Calculated properties

Q: What does DFT-PBE give for MgZn2-type CeOs2?
A: The bulk modulus is 205 GPa.

Task: estimate the r2SCAN+rVV10 result for CdSi5P5Cl2 in #156.
Answer: bulk modulus 38 GPa